First-principles data

crystal; symmetry; method; result
Pt2NiGe; Fmmm; r2SCAN; "Ge NQCC (absolute value) 20.4 MHz; highest ν_NQR(Ge) 3.15 MHz"
tetragonal MgTiPt14; P4/mmm; r2SCAN; "Ti NQCC (absolute value) 9.58 MHz; highest ν_NQR(Ti) 2.05 MHz"
tetragonal Sc2Ni2Ag; P4/mbm; r2SCAN; "Ni NQCC (absolute value) 19.7 MHz; highest ν_NQR(Ni) 9.86 MHz; principal component of the electric field gradient at the silver site 11.8 ×10²¹ V/m²; asymmetry parameter of the electric field gradient at Ag 0.00"
monoclinic Cu2ZnSiSe2S2; C2; r2SCAN; "Zn NQCC (absolute value) 8.63 MHz; highest ν_NQR(Zn) 2.59 MHz; principal component of the electric field gradient at the silicon site 0.21 ×10²¹ V/m²; asymmetry parameter of the electric field gradient at Si 0.47; principal component of the electric field gradient at the selenium site 23.9 ×10²¹ V/m²; asymmetry parameter of the electric field gradient at Se 0.41"
monoclinic Bi2InRhO6; P21/c; r2SCAN; "In NQCC (absolute value) 132 MHz; highest ν_NQR(In) 21.2 MHz; principal component of the electric field gradient at the rhodium site 2.08 ×10²¹ V/m²; asymmetry parameter of the electric field gradient at Rh 0.33"
tetragonal Cs2In7Bi; P-4m2; r2SCAN; "Bi NQCC (absolute value) 490 MHz; highest ν_NQR(Bi) 81.6 MHz"
tetragonal Pd2CuAl; P4/mmm; r2SCAN; "Cu NQCC (absolute value) 17.0 MHz; highest ν_NQR(Cu) 8.48 MHz; principal component of the electric field gradient at the aluminum site -0.30 ×10²¹ V/m²; asymmetry parameter of the electric field gradient at Al 0.00; Al NQCC (absolute value) 1.07 MHz; highest ν_NQR(Al) 0.320 MHz"
Ba2BiMnS5; Cmc21; r2SCAN+rVV10; "Mn NQCC (absolute value) 68.0 MHz; highest ν_NQR(Mn) 20.3 MHz"
rhombohedral BaMgZn4Al2; R-3m; r2SCAN; "Mg NQCC (absolute value) 3.23 MHz; highest ν_NQR(Mg) 0.968 MHz; principal component of the electric field gradient at the aluminum site 1.81 ×10²¹ V/m²; asymmetry parameter of the electric field gradient at Al 0.00; Al NQCC (absolute value) 6.40 MHz; highest ν_NQR(Al) 1.92 MHz"
monoclinic Pd8Zn2Bi; C2/m; r2SCAN; "Bi NQCC (absolute value) 261 MHz; highest ν_NQR(Bi) 43.4 MHz"
orthorhombic RbSH·H2O; Cmc21; r2SCAN+rVV10; "O NQCC (absolute value) 7.79 MHz; highest ν_NQR(O) 2.12 MHz; principal component of the electric field gradient at the sulfur site 17.5 ×10²¹ V/m²; asymmetry parameter of the electric field gradient at S 0.07; S NQCC (absolute value) 29.4 MHz; highest ν_NQR(S) 14.7 MHz"
tetragonal CaGaSn2; I4/mmm; r2SCAN; "Ga NQCC (absolute value) 20.0 MHz; highest ν_NQR(Ga) 10.0 MHz; principal component of the electric field gradient at the tin site -9.73 ×10²¹ V/m²; asymmetry parameter of the electric field gradient at Sn 0.00"
rhombohedral RbNaPb2I6; R3; r2SCAN+rVV10; "Na NQCC (absolute value) 0.198 MHz; highest ν_NQR(Na) 0.099 MHz"
monoclinic ZnTi2Sn2O7; C2/c; r2SCAN+rVV10; "Ti NQCC (absolute value) 28.9 MHz; highest ν_NQR(Ti) 6.13 MHz; principal component of the electric field gradient at the tin site -26.2 ×10²¹ V/m²; asymmetry parameter of the electric field gradient at Sn 0.37"
monoclinic Na2CaCuF6; P21/c; r2SCAN+U; "Ca NQCC (absolute value) 2.16 MHz; highest ν_NQR(Ca) 0.426 MHz; principal component of the electric field gradient at the copper site -25.5 ×10²¹ V/m²; asymmetry parameter of the electric field gradient at Cu 0.03; Cu NQCC (absolute value) 136 MHz; highest ν_NQR(Cu) 67.8 MHz"
tetragonal SrBiSe2F; P4/nmm; r2SCAN+rVV10; "Bi NQCC (absolute value) 479 MHz; highest ν_NQR(Bi) 79.9 MHz; principal component of the electric field gradient at the fluorine site 0.168 ×10²¹ V/m²; asymmetry parameter of the electric field gradient at F 0.00"
rhombohedral Pd2ZrAl; R-3m; r2SCAN; "Zr NQCC (absolute value) 17.4 MHz; highest ν_NQR(Zr) 5.21 MHz; principal component of the electric field gradient at the aluminum site 1.80 ×10²¹ V/m²; asymmetry parameter of the electric field gradient at Al 0.00; Al NQCC (absolute value) 6.37 MHz; highest ν_NQR(Al) 1.91 MHz"
orthorhombic Ti2CrSi6; C222; r2SCAN; "Cr NQCC (absolute value) 7.48 MHz; highest ν_NQR(Cr) 3.74 MHz"
orthorhombic MgAuGa2; Cmcm; r2SCAN; "Ga NQCC (absolute value) 4.98 MHz; highest ν_NQR(Ga) 2.60 MHz"
orthorhombic MgAlVO4; Imma; r2SCAN+U; "Al NQCC (absolute value) 1.14 MHz; highest ν_NQR(Al) 0.326 MHz; principal component of the electric field gradient at the vanadium site -7.05 ×10²¹ V/m²; asymmetry parameter of the electric field gradient at V 0.45; V NQCC (absolute value) 8.86 MHz; highest ν_NQR(V) 1.86 MHz"
trigonal InVMo2O8; P-3m1; r2SCAN+U; "V NQCC (absolute value) 9.59 MHz; highest ν_NQR(V) 2.04 MHz; principal component of the electric field gradient at the molybdenum site 2.58 ×10²¹ V/m²; asymmetry parameter of the electric field gradient at Mo 0.05; Mo NQCC (absolute value) 1.37 MHz; highest ν_NQR(Mo) 0.411 MHz"
monoclinic CaMnGe2; P21/m; r2SCAN; "Mn NQCC (absolute value) 32.0 MHz; highest ν_NQR(Mn) 8.79 MHz"
orthorhombic BaInF5; Immm; r2SCAN; "In NQCC (absolute value) 177 MHz; highest ν_NQR(In) 27.4 MHz"
tetragonal CsMnP; P4/nmm; r2SCAN+rVV10; "Mn NQCC (absolute value) 24.7 MHz; highest ν_NQR(Mn) 7.42 MHz; principal component of the electric field gradient at the phosphorus site -0.21 ×10²¹ V/m²; asymmetry parameter of the electric field gradient at P 0.00"